Simulation summary

BaRhO6I in P312
functional: r2SCAN meta-GGA
lattice parameter a: 5.233 Å
c-axis length: 5.788 Å

CsRbLiSb in P21/m
functional: GGA-PBEsol
cell volume per atom: 40 A^3/atom

CaYSe2 in P4/mmm
functional: MACE-MPA-0 (machine-learned potential)
E_f: -1.9 eV per atom

VCr2Co4Rh in I4/mmm
functional: GGA-PBEsol
cell volume per atom: 11 A^3/atom

Sr2CuO2ClBr in I4mm
functional: r2SCAN meta-GGA
E_f: -2.3 eV per atom

Ag7Al3 in P1
functional: HSE03
electronic density of states near the Fermi level (within about 0.4 eV): 0.231 states/eV per atom

Hf2Zr3C5 in C2/m, (1 0 0) facet, 19.0-Å-thick slab
functional: SG4
remark: doubtful: it includes the strain energy of another functional's geometry
surface energy σ: 4.0 J/m²

Pt5InBi in P4/mmm, point defect Sb_Bi, substitution level 1/4
functional: GGA-PBEsol
electronic density of states near the Fermi level (within about 0.4 eV): 0.356 states/eV per atom

Cd4AsSe2I in I-42m, (1 0 0) facet, 15.6-Å-thick slab
functional: r2SCAN meta-GGA
surface energy σ: 0.4 J/m²

triclinic copper tungstate, (1 1 0) facet, 6.9-Å-thick slab
functional: HSE06 hybrid DFT
remark: not the ground state
net spin moment: 0.2 μB per atom

Sr4Hf3TiO12 in P-1, neutral O vacancy (site 1 of 6), 40-atom cell
functional: AM05
calculated max. energy gap near E_F: 2.576 eV
calculated E_gap (HOMO-LUMO): 0.020 eV

ScZr4N4 in I4/m
functional: r2SCAN meta-GGA
cell volume per atom: 13 A^3/atom

LaYLu2O6 in Pmn21
functional: GGA-PBEsol
E_f: -3.6 eV per atom

L12 CrPt3 in Pm-3m, point defect Re_Cr, substitution level 1/8
functional: GGA-PBEsol
electronic density of states near the Fermi level (within about 0.4 eV): 1.048 states/eV per atom
near-E_F spin polarization: 53.26 %
net spin magnetization integrated over the cell: 20.7 Bohr magnetons
largest local magnetic moment (spin contribution): 2.890 Bohr magnetons

rock-salt PbSe in Fm-3m, Li substituting for Pb, 1 in 16
functional: GGA-PBEsol
energy of substitution: -0.4 eV

YCu4Zn2 in I4/mmm, (1 0 1) facet, 3.9-Å-thick slab
functional: HISS
calculated band gap E_g: 0.0 eV

Ca2AuO2Br in R-3m, neutral Au-on-Br antisite, 24-atom cell, from the pure elements
functional: PET-OMat-S (machine-learned potential)
E_form: 3.1 eV

KReBr6 in R-3, point defect Ru_Re, substitution level 1/4
functional: r²SCAN+SOC
maximum absolute m_orb over all atomic sites: 0.072 Bohr magnetons

SrCa2O3 in P-3m1, (10-10) surface, 12.0 Å film
functional: DFT-LDA
remark: doubtful: it includes the strain energy of another functional's geometry
surface energy σ: 1.9 J/m²

MgCd2O3 in Cmc21, point defect Ag_Cd, substitution level 1/12
functional: GGA-PBEsol
calculated max. energy gap near E_F: 0.268 eV
calculated E_gap (HOMO-LUMO): 0.268 eV

VMo2TaS8 in P3m1, neutral point defect v_S (site 6 of 8), supercell of 36 atoms
functional: rVV10
electronic density of states near the Fermi level (within about 0.4 eV): 0.322 states/eV per atom
largest local magnetic moment (spin contribution): 0.803 Bohr magnetons

iron disilicide (FeSi2) in Cmce, point defect Li_Fe (site 1 of 2), substitution level 1/8
functional: r2SCAN meta-GGA
energy of substitution: 3.1 eV

Nb5GaSn2 in C2/c, (1 0 0) facet, 10.6-Å-thick slab
functional: r2SCAN meta-GGA
surface energy σ: 2.0 J/m²

Ba2SrGa in P4/mmm, point defect Rb_Ba, substitution level 1/16
functional: r²SCAN+SOC
remark: doubtful: it includes the strain energy of another functional's geometry
energy of substitution: 0.9 eV

Sr3Ga2As4 in C2/c
functional: r2SCAN meta-GGA
E_f: -1.1 eV per atom

MoPt5 in P-62m, (10-10) facet, 4.1-Å-thick slab
functional: HSE06 hybrid DFT
work function: 5.5 eV

Pd3Au2In2Sn in R3m, (11-20) facet, 8.8-Å-thick slab
functional: GGA-PBEsol
work function: 4.5 eV

Y3VO7 in C2221, neutral point defect v_O (site 1 of 5), supercell of 44 atoms
functional: HSE06 hybrid DFT
calculated max. energy gap near E_F: 2.386 eV
calculated E_gap (HOMO-LUMO): 2.386 eV
net spin magnetization integrated over the cell: 2 Bohr magnetons
largest local magnetic moment (spin contribution): 0.802 Bohr magnetons

CsB3H3 in Fm-3m, neutral B vacancy, 28-atom cell
functional: r2SCAN meta-GGA
net spin magnetization integrated over the cell: 0.999 Bohr magnetons
largest local magnetic moment (spin contribution): 0.136 Bohr magnetons

Cu5P2 in Ibam, (1 1 0) facet, 10.2-Å-thick slab
functional: PET-OMAD-S (machine-learned potential)
surface energy σ: 0.9 J/m²

LaPdSi in I41md
functional: GGA-PBEsol
electronic density of states near the Fermi level (within about 0.4 eV): 0.671 states/eV per atom

Y3AgCu2 in P4/mmm, (110) surface, 9.8 Å film
functional: N12
work function: 3.0 eV